[HSE] rhombohedral Al2 Ga5 P7 (space group R3m), neutral P-on-Ga antisite (P_Ga) (site 4 of 5), 42 atoms per supercell: computed largest gap near EF = 0.852 eV, computed gap between the highest occupied and lowest unoccupied levels = 0.680 eV